{"formula": "Ge5 Ni2 Pt6 Si3 Sr4", "sg": "Fmm2", "xc": "HSE06 hybrid DFT", "volume [Å³ per atom]": 18.7}
{"formula": "alpha-B", "case": "substitutional sulfur atom (7-fold site), 8.33% S", "xc": "r2SCAN+rVV10", "net spin moment of the cell [μB]": 1, "largest spin moment on one atom [μB]": 0.319}
{"formula": "Al1 Nb1 O4", "sg": "P2", "case": "phosphorus at the oxygen position (site 4 of 6), 1 in 24", "xc": "r2SCAN+D3(BJ)-ATM", "net spin moment of the cell [μB]": 1}
{"formula": "Ga5 Hf1 Mn2", "sg": "C2/m", "case": "tantalum at the hafnium position, 1 in 4", "xc": "DFT (PBEsol)", "remark": "doubtful: it relaxed to a cell whose proportions differ from the given one's by over 8%", "density of states within about 0.4 eV of the Fermi level [states/eV per atom]": 0.422, "spin polarisation near the Fermi level [%]": -14.37, "net spin moment of the cell [μB]": 18.12, "largest spin moment on one atom [μB]": 2.323}
{"formula": "Cu1 Sn1 Ti2", "sg": "P4/mmm", "xc": "SOGGA11", "density of states within about 0.4 eV of the Fermi level [states/eV per atom]": 1.039}
{"formula": "C4 Si2 Ta3 Ti3", "sg": "P-3m1", "case": "neutral silicon vacancy defect, 48-atom cell", "xc": "r2SCAN+SOC", "density of states within about 0.4 eV of the Fermi level [states/eV per atom]": 0.344}
{"formula": "Se3 Te1 Ti1 Zr1", "sg": "P3m1", "case": "hafnium at the titanium position, 1 in 4", "xc": "DFT-LDA", "remark": "doubtful: it includes the strain energy of another functional's geometry", "substitution energy [eV]": -0.38}
{"formula": "Br5 Cs2 Ge1 I1", "sg": "I4mm", "xc": "DFT (PBEsol)", "remark": "doubtful: the gap is so narrow that the bands may be inverted", "electron effective mass [electron masses]": 0.27}
{"formula": "Pd3Te", "sg": "I-4", "xc": "r2SCAN+SOC", "volume [Å³ per atom]": 17.4}
{"formula": "NaAlPo2", "sg": "I4/mcm", "case": "(101) surface, 10.7 Å film", "xc": "HSE06 hybrid DFT", "electron affinity [eV]": 3.40}
{"formula": "Fe1 Ir2 Rh1 (1 1 0) surface", "sg": "Pmm2", "case": "8.7 Å film", "xc": "DFT (PBEsol)", "remark": "not the ground state", "calculated band gap [eV]": 0.00}
{"formula": "Zr3AlC2 MAX phase", "case": "chromium at the aluminum position, 1 in 6", "xc": "HSE06 hybrid DFT", "substitution energy [eV]": 1.89}
{"formula": "Hf1 Ni9 Si2", "sg": "P4/mmm", "case": "neutral hafnium vacancy defect, 48-atom cell", "xc": "DFT (PBEsol)", "density of states within about 0.4 eV of the Fermi level [states/eV per atom]": 0.818}
{"formula": "half-Heusler NbIrGe", "sg": "F-43m", "case": "neutral Ir-on-Ge antisite, 48-atom cell", "xc": "r2SCAN meta-GGA", "net spin moment of the cell [μB]": 1, "largest spin moment on one atom [μB]": 0.388}
{"formula": "Nb3 Ta4 (0001) surface", "sg": "R-3m", "case": "19.8 Å film", "xc": "DFT-LDA", "work function [eV]": 4.24}
{"formula": "Al4 Ni1 Pt4 Ru3", "sg": "Cm", "case": "neutral aluminum vacancy defect (next to 4 Pt and 3 Ru), 36-atom cell", "xc": "HSE06 hybrid DFT", "density of states within about 0.4 eV of the Fermi level [states/eV per atom]": 0.525}
{"formula": "Ga1 Mn6 V5", "sg": "C2/m", "case": "chromium at the vanadium position (site 2 of 3), 1 in 10", "xc": "r2SCAN meta-GGA", "remark": "doubtful", "lattice constant a [Å]": 7.341, "lattice constant b [Å]": 12.77, "lattice constant c [Å]": 4.255, "mean distance from the doped site to its 14 nearest neighbours [Å]": 2.781, "change in volume per atom [%]": 1.264}
{"formula": "Ba1 Mn1 O6 W1 (11-20) surface", "sg": "P312", "case": "10.2 Å film", "xc": "LDA+U", "remark": "doubtful: it includes the strain energy of another functional's geometry", "surface energy [J/m²]": 1.15}
{"formula": "Br1 O4 Rb1", "sg": "Pnma", "case": "neutral bromine vacancy defect, 48-atom cell", "xc": "HSE06 hybrid DFT", "remark": "doubtful: the result may have an error that comes from the set-up or the analysis", "mean outward shift of the defect site's first shell of neighbours [Å]": -0.522}
{"formula": "Cs1 F6 Re1 (11-20) surface", "sg": "R-3", "case": "8.0 Å film", "xc": "r2SCAN meta-GGA", "largest spin moment on one atom [μB]": 1.091}
{"formula": "In1 Sc1 Te3", "sg": "Cmc21", "case": "2D sheet, 2 layers", "xc": "rVV10", "ionization energy [eV]": 5.25}
{"formula": "NiAl12", "sg": "Im-3", "case": "(001) surface, 7.5 Å film", "xc": "HSE12s", "remark": "doubtful", "density of states within about 0.2 eV of the Fermi level [states/eV per atom]": 0.325}
{"formula": "Ga2 Mg1 Se2 Te2", "sg": "C2", "case": "indium at the magnesium position, 1 in 5", "xc": "r2SCAN meta-GGA", "calculated widest gap near the Fermi level [eV]": 1.400, "calculated gap between filled and empty levels [eV]": 0.000}
{"formula": "As2 Co2 Cu1 O8 (0 0 1) surface", "sg": "P-1", "case": "18.7 Å film", "xc": "HISS", "largest spin moment on one atom [μB]": 2.700}
{"formula": "C2 Hf4 N3 Nb1", "sg": "Cm", "case": "chlorine at the carbon position (site 1 of 2), 1 in 6", "xc": "r2SCAN meta-GGA", "substitution energy [eV]": 3.33}
{"formula": "Au1 Pt2 Zn6", "sg": "C2/m", "xc": "DFT (PBEsol)", "lowest optical phonon at the zone centre (negative if imaginary) [cm⁻¹]": 50.59}
{"formula": "Ca2 Pd6 Si1 (0001) surface", "sg": "R-3m", "case": "5.0 Å film", "xc": "DFT (PBEsol)", "work function [eV]": 4.57}
{"formula": "Br6 Cs2 Ir1 Li1", "sg": "P-3m1", "case": "tellurium at the bromine position, 1 in 18", "xc": "HSE06 hybrid DFT", "lattice constant a [Å]": 7.722, "lattice constant c [Å]": 6.572, "mean distance from the doped site to its 2 nearest neighbours [Å]": 2.749, "change in volume per atom [%]": 1.577}
{"formula": "Bi2 La6 Zn1", "sg": "P-62m", "xc": "r2SCAN+D3(BJ)", "density of states within about 0.2 eV of the Fermi level [states/eV per atom]": 1.330}
{"formula": "Zr2NbRh", "sg": "P4/mmm", "xc": "PET-OMAD-S (machine-learned potential)", "volume [Å³ per atom]": 18.3}
{"formula": "Cs2PdBi2", "sg": "Cmcm", "case": "(010) surface, 7.6 Å film", "xc": "PBEsol+DMFT", "largest lasting moment of a d shell in the paramagnet [μB]": 0.011, "largest instantaneous moment of a d shell [μB]": 0.602}
{"formula": "LuGaC", "sg": "P21/m", "xc": "PET-MAD-S 1.6 (machine-learned potential)", "bulk modulus [GPa]": 110}